clean (111) facet of Cu, reaction Ru(tmm)(CO)3 → Ru(tmm)(CO)2* + CO* (Ru(tmm)(CO)3 = tricarbonyl(trimethylenemethane)ruthenium) at a full inhibitor layer of hexafluoroacetylacetone (enol) (bound by Hhfac → C5HO2F6* + ½ H2; 2.7 per nm²), less one molecule per cell,, 1.48 nm² cell, gas at 10 Pa; transition-state theory on r2SCAN+rVV10 (remark: not checked against measurements; the inhibitors move aside, over an unknown barrier; the product can fall back, so it assumes a further step that takes 1 s; with estimated vibrations); log10 of the net rate per site in s⁻¹ at 150 °C, ignoring competing reactions 3.1
amorphous HfO2 with 6.7 OH per nm², reaction HfCl4 → HfCl3* + Cl* at a full inhibitor layer of butyl(dimethylamino)dimethylsilane (bound by SiMe2(nBu)(NMe2) + H* → SiC6H15* + C2H7N; 2.5 per nm²), 1.19 nm² cell, gas at 10 Pa; transition-state theory on ωB97M-V//r2SCAN+rVV10 (remark: not checked against measurements; from a constrained structure, not a true saddle; in the adsorbed product the ligand only bridges to the surface; one patch of a glass that a learned potential made; other bonds change too; the top may be a constrained point on the way into the layer; the top of the way in, as none of the reaction's own was located; with estimated vibrations); log10 of the net rate per site in s⁻¹ at 150 °C, ignoring competing reactions -10.0; log10 of the net rate per site in s⁻¹ at 250 °C, ignoring competing reactions -8.4; log10 of the net rate per site in s⁻¹ at 350 °C, ignoring competing reactions -7.3
bare W(110), reaction [C8H17S]* + Hf(NMe2)4 → NMe2* + [C8H17S]Hf(NMe2)3 (Hf(NMe2)4 = tetrakis(dimethylamido)hafnium) at a full inhibitor layer of 1-octanethiol (bound by OctSH → C8H17S* + ½ H2; 6.1 per nm²), 1.48 nm² cell, gas at 10 Pa; transition-state theory on optB88-vdW//r2SCAN+rVV10 (remark: not checked against measurements; an inhibitor lifts off the surface, over an unknown barrier; from a constrained structure, not a true saddle; the final products' energy is unknown; with estimated vibrations); log10 of the net rate per site in s⁻¹ at 150 °C, ignoring competing reactions -127.4; log10 of the net rate per site in s⁻¹ at 250 °C, ignoring competing reactions -104.4; log10 of the net rate per site in s⁻¹ at 350 °C, ignoring competing reactions -88.7
adsorbate-free (010) face of NiSi (Miller indices referred to the Pnma cell with b shortest), reaction Hf(NEtMe)4 → HfC9H24N3* + C3H8N* (Hf(NEtMe)4 = tetrakis(ethylmethylamido)hafnium), 2.26 nm² cell, gas at 10 Pa; transition-state theory on r2SCAN+rVV10 (remark: this method missed its lab check on sticking probabilities; the slab has a lower form); log10 of the net rate per site in s⁻¹ at 150 °C, ignoring competing reactions 4.1; log10 of the net rate per site in s⁻¹ at 250 °C, ignoring competing reactions 4.0; log10 of the net rate per site in s⁻¹ at 350 °C, ignoring competing reactions 3.9; log10 of the net rate per site in s⁻¹ at 450 °C, ignoring competing reactions 3.6
clean (0001) facet of Ru, reaction [C2H3O2]* + Ru(cymene)(chd) → [C2H3O2]Ru(cymene)* + chd (Ru(cymene)(chd) = (1,3-cyclohexadiene)(p-cymene)ruthenium) at a full inhibitor layer of acetic acid (bound by AcOH → C2H3O2* + ½ H2; 7.6 per nm²), less one molecule per cell,, 1.57 nm² cell, gas at 10 Pa; transition-state theory on rev-vdW-DF2//r2SCAN+rVV10 (remark: not checked against measurements; a spectator ligand has slipped on or left its metal; an unconfirmed saddle; with estimated vibrations); log10 of the net rate per site in s⁻¹ at 150 °C, ignoring competing reactions -29.2; log10 of the net rate per site in s⁻¹ at 250 °C, ignoring competing reactions -23.8; log10 of the net rate per site in s⁻¹ at 350 °C, ignoring competing reactions -20.3
β-Si3N4(0001) surface terminated with 6.0 OH nm⁻² and 6.0 NH nm⁻², reaction O-[C4H12NSi]* + MoCl5 → O-MoCl4* + [C4H12NSi]Cl at a full inhibitor layer of bis(dimethylamino)dimethylsilane (bound by SiMe2(NMe2)2 + H* → SiC4H12N* + C2H7N; 2.0 per nm²), 1.50 nm² cell, gas at 10 Pa; transition-state theory on rev-vdW-DF2//r2SCAN+rVV10 (remark: not checked against measurements; an unconfirmed saddle; the separated products may be too high; the slab has a lower form; with estimated vibrations); log10 of the net rate per site in s⁻¹ at 250 °C, ignoring competing reactions -31.0; log10 of the net rate per site in s⁻¹ at 400 °C, ignoring competing reactions -24.2; log10 of the net rate per site in s⁻¹ at 550 °C, ignoring competing reactions -19.9
methylated amorphous SiO2 (a model of SiOCH), with 2.8 Si-CH3 and 1.4 OH per nm², reaction O-H* + SiH(NMe2)3 → O-SiH(NMe2)2* + HNMe2 (SiH(NMe2)3 = tris(dimethylamino)silane) at a full inhibitor layer of (dimethylamino)trimethylsilane (bound by SiMe3(NMe2) + H* → SiC3H9* + C2H7N; 0.7 per nm²), 1.45 nm² cell, gas at 10 Pa; transition-state theory on optB88-vdW//r2SCAN+rVV10 (remark: not checked against measurements; one patch of a glass that a learned potential made; the slab may have a lower form; with estimated vibrations); log10 of the net rate per site in s⁻¹ at 150 °C, ignoring competing reactions -17.1; log10 of the net rate per site in s⁻¹ at 250 °C, ignoring competing reactions -14.5; log10 of the net rate per site in s⁻¹ at 350 °C, ignoring competing reactions -12.6
amorphous Al2O3 surface bearing 7.2 OH groups per nm², reaction O-[C10H23Si]* + MoO2Cl2 → O-MoOCl2(O[C10H23Si])* at a full inhibitor layer of (dimethylamino)dimethyl(octyl)silane (bound by SiMe2(nOct)(NMe2) + H* → SiC10H23* + C2H7N; 2.7 per nm²), less one molecule per cell,, 1.11 nm² cell, gas at 10 Pa; transition-state theory on rev-vdW-DF2//r2SCAN+rVV10 (remark: not checked against measurements; one patch of a glass that a learned potential made; the product can fall back, so it assumes a further step that takes 1 s; the slab has a lower form; with estimated vibrations); log10 of the net rate per site in s⁻¹ at 250 °C, ignoring competing reactions -8.8; log10 of the net rate per site in s⁻¹ at 400 °C, ignoring competing reactions -10.2; log10 of the net rate per site in s⁻¹ at 550 °C, ignoring competing reactions -11.1
bare Mo(110), reaction Mo(CO)6 → Mo(CO)5* + CO* at a full inhibitor layer of butyltrihydroxysilane (bound by Si(nBu)(OH)3 → SiC4H11O3* + ½ H2; 5.2 per nm²), less one molecule per cell,, 1.54 nm² cell, gas at 10 Pa; transition-state theory on rev-vdW-DF2//r2SCAN+rVV10 (remark: not checked against measurements; from a constrained structure, not a true saddle; the final products' energy is unknown; the reference layer relaxed to a lower form; with estimated vibrations); log10 of the net rate per site in s⁻¹ at 150 °C, ignoring competing reactions -53.0; log10 of the net rate per site in s⁻¹ at 250 °C, ignoring competing reactions -43.5; log10 of the net rate per site in s⁻¹ at 350 °C, ignoring competing reactions -37.1
bare TiN(100) slab, reaction [C2H4S2]H* + Ru(EtCp)2 → [C2H4S2]Ru(EtCp)* + EtCpH (Ru(EtCp)2 = bis(ethylcyclopentadienyl)ruthenium) at a full inhibitor layer of 1,2-ethanedithiol (bound by ethanedithiol → C2H5S2* + ½ H2; 3.4 per nm²), 1.78 nm² cell, gas at 10 Pa; transition-state theory on r2SCAN+rVV10 (remark: not checked against measurements; an unconfirmed saddle; other bonds change too; the reference layer relaxed to a lower form; with estimated vibrations); log10 of the net rate per site in s⁻¹ at 150 °C, ignoring competing reactions -20.4; log10 of the net rate per site in s⁻¹ at 250 °C, ignoring competing reactions -16.7; log10 of the net rate per site in s⁻¹ at 350 °C, ignoring competing reactions -14.1
ZnO(0001) (wurtzite, hydroxylated, bridging OH 5.6/nm²), reaction Ru(EtCp)2 → Ru(EtCp)* + EtCp* (Ru(EtCp)2 = bis(ethylcyclopentadienyl)ruthenium) at a full inhibitor layer of aniline (bound by aniline + OH* → C6H6N* + H2O; 4.9 per nm²), less one molecule per cell,, 1.44 nm² cell, gas at 10 Pa; transition-state theory on rev-vdW-DF2//r2SCAN+rVV10 (remark: not checked against measurements; a structure isn't fully relaxed; a surface atom is drawn up, over an unknown barrier; from a constrained structure, not a true saddle; the final products' energy is unknown; the polar slab has an unscreened field; with estimated vibrations); log10 of the net rate per site in s⁻¹ at 150 °C, ignoring competing reactions -98.4; log10 of the net rate per site in s⁻¹ at 250 °C, ignoring competing reactions -79.8; log10 of the net rate per site in s⁻¹ at 350 °C, ignoring competing reactions -67.1
bare C54-TiSi2(001), reaction Hf(NMe2)4 → C8H23HfN4* + H* (by C-H scission; Hf(NMe2)4 = tetrakis(dimethylamido)hafnium) at a full inhibitor layer of butanethiol (bound by BuSH → C4H9S* + H*; 5.1 per nm²), less one molecule per cell,, 1.57 nm² cell, gas at 10 Pa; transition-state theory on optB88-vdW//r2SCAN+rVV10 (remark: not checked against measurements; a product has no bond to the surface, and might desorb; an unconfirmed saddle; assumes that the H is carried off; the slab has a lower form; with estimated vibrations); log10 of the net rate per site in s⁻¹ at 150 °C, ignoring competing reactions -20.5; log10 of the net rate per site in s⁻¹ at 250 °C, ignoring competing reactions -18.0; log10 of the net rate per site in s⁻¹ at 350 °C, ignoring competing reactions -16.2